Q: What does DFT (PBEsol) give for Ca$_{2}$Zn$_{2}$O$_{2}$SeTe (space group P3m1, trigonal)?
A: The B$_{0}$ is 61 GPa.

Q: What does AM05 give for CsCuS (space group Cmcm)?
A: The computed bandgap energy is 1.83 eV.

Task: estimate the DFT-LDA result for LiLuNiSn (space group F$\bar{4}$3m, cubic).
Answer: E$_{f}$ -0.66 eV atom⁻¹

Task: estimate the PET-MAD-S 1.6+D3(BJ) (machine-learned potential) result for LiNbRhIn (space group F$\bar{4}$3m, cubic).
Answer: E$_{f}$ -0.40 eV atom⁻¹

Q: What does r2SCAN meta-GGA give for CaTiV2O8 (space group I-4m2)?
A: The frequency of the lowest Γ-point optical mode (negative values denote imaginary frequencies) is 63.10 cm⁻¹.

Task: estimate the PET-OMAD-S (machine-learned potential) result for TaZrB$_{4}$ (space group P6/mmm, hexagonal) (remark: without LO-TO splitting).
Answer: highest-frequency Γ mode without LO–TO splitting 756 cm⁻¹

Task: estimate the BEEF-vdW result for CsRb5Au2Br4 (space group C2/m).
Answer: average volume per atom 47.0 Å^3/atom

Task: estimate the GFN1-xTB (tight binding) result for B$_{2}$NP (space group Pmn2$_{1}$, orthorhombic) ([100], [010] shear strain component = +1.8%).
Answer: energy relative to the unstrained structure 1.676 meV atom⁻¹ and shear stress σ$_{s}$ 3.383 GPa